Computed values

According to r²SCAN+rVV10, a bilayer of BiTeCl (Te-Bi-Cl from the bottom) on BiTeCl (Cl-Bi-Te from the bottom) with its upper layer shifted 5/12 of the cell's long diagonal from AcB BaC stacking (sites lettered from the bottom, anions in capitals, AcB CbA is at 1/3) (remark: not checked against measurements) has a relative stacking energy, referenced to AcB CbA of 9.45 meV per unit cell and a vertical separation between the closest atomic planes of neighboring layers of 3.459 Å.

At the harmonic transition-state theory on optB88-vdW//rev-vdW-DF2 level, the reaction CH3OH* → CH3O* + H* on Mo(110) precovered with 3.6 PF3 per nm² (1.12 nm² cell) (remark: the same calculation in rev-vdW-DF2 missed its lab check on clean surfaces' barriers) shows a log10 k_fwd (s⁻¹) at 200 °C of 10.0, a log10 k_fwd (s⁻¹) at 300 °C of 10.6, a log10 k_fwd (s⁻¹) at 400 °C of 11.0 and a log₁₀(k_−1/s⁻¹), reverse step, per site with θ = 1 for each reacting adsorbate, T = 300 °C of -1.9.

According to RPBE//r²SCAN+rVV10, the reaction C2H5* + H* → C2H6(g) (recombinative desorption) at two top atoms that face each other across a trough (Ga-C2H5 and As-H) on otherwise clean GaAs(110) (1.35 nm² cell) (remark: r2SCAN+rVV10 missed its lab check on barriers) has a barrier height of 1.09 eV and an Ea,rev (from adsorbed products) of 2.07 eV.

According to transition-state theory on r²SCAN+rVV10, the reaction O-H* + AlMe3 → O-AlMe2* + CH4 (first ligand exchange) on β-phase Si3N4(0001) at coverages of 6.0 OH nm⁻² and 6.0 NH nm⁻² (1.50 nm² cell) (remark: this method missed its lab check on barriers) has a log10(r/s⁻¹) per free site from the gas at 1 Torr and 400 °C of 4.4, a log10(kf/s⁻¹) at 100 °C starting from the adsorbed pre-reaction complex of 5.2, a log10(kf/s⁻¹) at 200 °C starting from the adsorbed pre-reaction complex of 6.8, a log10(kf/s⁻¹) at 300 °C starting from the adsorbed pre-reaction complex of 7.9 and a log10(kf/s⁻¹) at 400 °C starting from the adsorbed pre-reaction complex of 8.6.

At the r2SCAN level, Zn substituted at Cu sites of the θ-CuAl2(001)/TiN(001) coincidence interface, Al-terminated on the θ-CuAl2 side (one solute atom per 0.72 nm², matched at 1:4 surface cells, rotated by 0°, TiN strained by 0.3% and 0.3%) (remark: not checked against measurements; an idealized interface, with no sites tried inside the TiN) shows a substitutional-solute segregation energy to the CuAl2 fracture surface from bulk CuAl2 (negative for favorable segregation) of -0.04 eV.

According to HSE06, near-interface In_Hf in an a-HfO2/a-In2O3 stack (0.4 Å into the amorphous HfO2 from interface 1, at a site bonded to 6 O) (remark: one site in one model) has a total spin moment in charge state 0 of 1 Bohr magnetons, a length of the shortest bond formed by the In atom, with O, charge state 0 of 2.098 Å, an IAO partial charge on In (charge state 0) of 1.23 e and a largest atomic Hirshfeld spin population, on O, charge state 0 of 0.58 Bohr magnetons.

According to PBE0-D3(BJ)/SMD//B3LYP-D4 with no outer waters, the aqueous conversion of [Sc(H3SiO4)2(H2O)4]⁺ (octahedral, singlet, ligand bound by 2 O, protonated at O ×6) to [Sc(H3SiO4)2(H2O)5]⁺ (pentagonal bipyramidal, singlet, ligand bound by 2 O, protonated at O ×6) (balanced by liquid water; ligand, in any protonation state: silicate) (remark: not checked against measurements) has a standard free energy change ΔG° at 25 °C of 21.3 kJ/mol.

According to rev-vdW-DF2, the band of the in-plane vibration of H bonded to three Ir (the higher in wavenumber of 2 such; one mode per cell) at the reacting site after the step Ru(EtCp)2 → C14H17Ru* + H* (Ru(EtCp)2 dissociates at a C-H bond of an ethyl's CH3) on bare Ir(111) (1.0 nm² cell) (remark: such values missed their lab check in r2SCAN+rVV10; the product may have lower forms) has a harmonic vibrational wavenumber ν̃ of 673 cm^-1.

According to PW6B95-D3(BJ)//ωB97X-D3(BJ), the gas-phase abstraction Rh(EtCp)(chd) + CH3 → Rh(cyclo[C(CH2CH2)CHCHCHCH])(chd) + CH4 (chd: 1,3-cyclohexadiene) (remark: the same calculation in ωB97M-V missed its lab check on transition metals' reaction enthalpies) has a molar reaction enthalpy ΔrH at T = 298 K of -20.4 kJ/mol.

According to HSE06, an O vacancy with 2 added H near the a-HfO2/a-SiO2 interface (model 2) (0.3 Å into the amorphous HfO2 from interface 1) (remark: one site in one model; this method missed its lab check) has an isotropic Hf-177 hyperfine coupling constant of the atom with the largest spin density, charge state +1 of 288.2 MHz.

According to HSE06, an Al interstitial (Al_{i}) in boron nitride (BN) [F-43m, no. 216] (charge +1) (remark: from a small supercell, whose images affect the defect strongly) has an Al–N interatomic distance (3 closest N neighbours) of 1.75 Å, a harmonic aluminum–nitrogen stretch constant for the 3 closest nitrogen atoms of 22.5 eV/Å², a d(Al–N) for the 4th nearest N atom of 1.77 Å and a spring constant along the line from aluminum to the 4th closest nitrogen atom of 19.8 eV/Å².

At the r²SCAN on HSE06 geometries level, the complex formed by substitutional In on the Sn site and substitutional Nb on the Sn site (In_{Sn}–Nb_{Sn}) in cassiterite (tin dioxide) (charge +1, spin 1/2, about Cs symmetry, nucleus: Sn with 6 O at 2.05 to 2.08 Å, 4.77 Å from the atom with the most spin, mean of 2 alike) shows an atomic spin population (Voronoi partitioning) of -0.001 electrons.